Crystal & System & Theory & Remark & Free-surface segregation energy from its most stable form, which pushes one Co off its site into an interstice, in bulk CoSi2 (negative if bound) (solute on the SiC fracture surface) [eV] \\
\hline
N_i at the CoSi$_2$(111)/3C-SiC(111) CSL interface (both surfaces Si-terminated) & one impurity atom per 1.10 nm², near-coincidence match of 9:13 surface cells, in-plane rotation 13.9°, misfit accommodated by straining SiC 1.5% and 1.5% & r2SCAN meta-GGA & not checked against measurements; an idealized interface, with no sites tried inside the SiC; includes a transfer of charge that parted faces wouldn't have & -2.38 \\